DFT results

Cr2ZrS4 [C2/m] by PET-OMat-S (machine-learned potential) -> V/N 18.2 A^3/atom